DFT results

## MgSn$_{2}$GeO$_{4}$ [#107]
r²SCAN+rVV10 results
highest zone-centre vibration of the computed cell: 591.5 cm⁻¹

## manganic fluoride (MnF$_{3}$) [#167], lattice fixed to that of CoF$_{3}$
MACE-MPA-0 (machine-learned potential) results
highest zone-centre vibration of the computed cell: 379.6 cm⁻¹

## RaSe$_{2}$ [#15], lattice fixed to that of RaS$_{2}$
DFT-r2SCAN results
highest zone-centre vibration of the computed cell: 248.5 cm⁻¹

## Ba$_{3}$SiO [#74]
PET-OMAD-S (machine-learned potential) results
highest zone-centre vibration of the computed cell: 314.3 cm⁻¹

## HfCoZnIn [#44]
DFT-PBEsol results
highest zone-centre vibration of the computed cell: 208.7 cm⁻¹

## strontium molybdate(VI) (SrMoO$_{4}$) [#11]
DFT-r2SCAN results
highest zone-centre vibration of the computed cell: 923.7 cm⁻¹

## Sr2PtCuP2 [Amm2]
DFT-PBEsol results
highest zone-centre vibration of the computed cell: 343.1 cm⁻¹

## indium orthovanadate (InVO$_{4}$) [#88]
r²SCAN+D3(BJ)-ATM results
highest zone-centre vibration of the computed cell: 836.3 cm⁻¹

## Ti$_{2}$CuHg [#123]
DFT-HSE06 results
highest zone-centre vibration of the computed cell: 289.9 cm⁻¹

## Na$_{2}$Al$_{2}$Po$_{3}$Te [#42]
DFT-PBEsol results
highest zone-centre vibration of the computed cell: 308.6 cm⁻¹
energy of mixing from NaAlPo2 and NaAlTe2 in the I4/mcm structure: 2.338 meV/atom

## MnRe$_{3}$Ga$_{4}$Si$_{4}$ [#107]
DFT-r2SCAN results
highest zone-centre vibration of the computed cell: 450.4 cm⁻¹
energy of mixing from ReGaSi and MnGaSi in the P4/nmm structure: 16.10 meV/atom

## LuSeO3F [P21/m]
LC-ωPBE results
highest zone-centre vibration of the computed cell: 939.6 cm⁻¹

## AcCuF$_{6}$ [#12], at 10 GPa
DFT-r2SCAN results
highest zone-centre vibration of the computed cell: 634.8 cm⁻¹
largest spin moment on one atom: 1.236 μB

## Hg$_{2}$TeSe [#31]
rVV10 results
highest zone-centre vibration of the computed cell: 157.5 cm⁻¹
energy of mixing from HgSe and HgTe in the Pnma structure: 8.188 meV/atom

## SiSe$_{2}$O$_{6}$ [#14]
DFT-r2SCAN results
highest zone-centre vibration of the computed cell: 888.0 cm⁻¹

## BaCoIrO$_{6}$ [#149]
DFT-r2SCAN results
highest zone-centre vibration of the computed cell: 731.6 cm⁻¹
energy of mixing from BaIr2O6 and BaCo2O6 in the P-31m structure: -57.73 meV/atom

## Cs2Ba2AsSb [P4mm]
DFT-r2SCAN results
highest zone-centre vibration of the computed cell: 120.9 cm⁻¹

## BaPtTe [#109]
SevenNet-l3i5 (machine-learned potential) results
highest zone-centre vibration of the computed cell: 142.6 cm⁻¹